First-principles data

TASK on r2SCAN geometries predicts that Mo-substituted rutile GeO2 (P42/mnm) ([Mo] = 2.2×10²¹ cm⁻³, 6.25% of Ge sites) (periodically doped with neutral impurities, r2SCAN cell parameters from before doping, excluding SOC) (remark: not checked against measurements) has a calculated lowest majority-spin in-gap impurity band centre, E − E_VBM of 1.27 eV, a calculated bottom of the lowest-lying majority-spin impurity band within the bandgap, relative to the VBM of 1.17 eV, a calculated E_top − E_VBM of the lowest majority-spin in-gap impurity band of 1.35 eV, an electron filling of the lowest-lying majority-spin impurity band within the bandgap of 100 %, a share on Mo of the lowest majority-spin impurity band in the gap of 80 % and a Mo-neighbor fraction of the lowest majority-spin IB in the gap of 7 %.
TASK on r2SCAN geometries predicts that 4H-SiC (P63mc) with V on 2.78% of the Si sites (1.3×10²¹ cm⁻³) (periodic array of neutral dopants, site beside 4 C (quasi-cubic), at the undoped r2SCAN lattice, site symmetry m, no spin-orbit coupling) (remark: not checked against measurements; another form is close in energy, and other methods may prefer it) has a calculated lowest majority-spin in-gap impurity band centre, E − E_VBM of 1.30 eV, a calculated bottom of the lowest-lying majority-spin impurity band within the bandgap, relative to the VBM of 1.22 eV, a calculated E_top − E_VBM of the lowest majority-spin in-gap impurity band of 1.42 eV, an electron filling of the lowest-lying majority-spin impurity band within the bandgap of 100 %, a share on V of the lowest majority-spin impurity band in the gap of 82 % and a V-neighbor fraction of the lowest majority-spin IB in the gap of 5 %.
LAK on r2SCAN+rVV10 geometries predicts that HfS2 (P-3m1) with 11.1% of the Hf sites occupied by V (1.7×10²¹ cm⁻³) (layered bulk, neutral dopants in a periodic supercell, undoped r2SCAN+rVV10 lattice parameters, without SOC) (remark: not checked against measurements; the valence band edge is ill-defined) has a calculated lowest majority-spin in-gap impurity band centre, E − E_VBM of 0.11 eV, a calculated bottom of the lowest-lying majority-spin impurity band within the bandgap, relative to the VBM of -0.03 eV, a calculated E_top − E_VBM of the lowest majority-spin in-gap impurity band of 0.25 eV, an electron filling of the lowest-lying majority-spin impurity band within the bandgap of 50 %, a share on V of the lowest majority-spin impurity band in the gap of 69 % and a V-neighbor fraction of the lowest majority-spin IB in the gap of 15 %.
LAK on r2SCAN geometries predicts that Sb_Zn-doped MgZnO2 (Pmc21) at 12.5% site fraction, 2.6×10²¹ Sb/cm³ (ordered alloy, periodic neutral dopants, undoped r2SCAN lattice parameters, site sym. m, w/o SOC) (remark: not checked against measurements; the host is distorted throughout the cell; another form is close in energy, and other methods may prefer it) has a calculated lowest majority-spin in-gap impurity band centre, E − E_VBM of 1.00 eV, a calculated bottom of the lowest-lying majority-spin impurity band within the bandgap, relative to the VBM of 0.67 eV, a calculated E_top − E_VBM of the lowest majority-spin in-gap impurity band of 1.09 eV, an electron filling of the lowest-lying majority-spin impurity band within the bandgap of 100 %, a share on Sb of the lowest majority-spin impurity band in the gap of 24 % and a Sb-neighbor fraction of the lowest majority-spin IB in the gap of 60 %.
TASK on r2SCAN geometries gives a 3C-SiC crystal (F-43m) with 1.5×10²¹ oxygen atoms per cubic centimeter incorporated on 3.12% of its silicon sites (periodically repeated neutral impurities of C_2v symmetry, r2SCAN lattice of the pure host, spin-orbit coupling not included) (remark: not checked against measurements) a calculated lowest majority-spin in-gap impurity band centre, E − E_VBM of 0.09 eV, a calculated bottom of the lowest-lying majority-spin impurity band within the bandgap, relative to the VBM of -0.12 eV, a calculated E_top − E_VBM of the lowest majority-spin in-gap impurity band of 0.21 eV, an electron filling of the lowest-lying majority-spin impurity band within the bandgap of 100 %, a share on O of the lowest majority-spin impurity band in the gap of 15 % and an O-neighbor fraction of the lowest majority-spin IB in the gap of 39 %.
TASK on r2SCAN geometries gives beta-Ga2O3 (C2/m) containing 1.6×10²¹ selenium atoms per cubic centimeter in place of 4.17% of its gallium atoms (ordered array of neutral impurities, 4 nearest-neighbor O, pure host's r2SCAN lattice, local symmetry C_s, spin-orbit coupling neglected) (remark: not checked against measurements; another form is close in energy, and other methods may prefer it) a calculated lowest majority-spin in-gap impurity band centre, E − E_VBM of 0.70 eV, a calculated bottom of the lowest-lying majority-spin impurity band within the bandgap, relative to the VBM of 0.41 eV, a calculated E_top − E_VBM of the lowest majority-spin in-gap impurity band of 0.80 eV, an electron filling of the lowest-lying majority-spin impurity band within the bandgap of 100 %, a share on Se of the lowest majority-spin impurity band in the gap of 15 % and a Se-neighbor fraction of the lowest majority-spin IB in the gap of 66 %.